Computed values

Crystal  Case  Functional  Remark  Mixing enthalpy ΔH_mix with respect to BN and AlN in the same 2D structure [meV atom⁻¹]
AlBN2  2D form  GGA-PBEsol  doubtful: the cell and its end members may not have kept one structure  290.1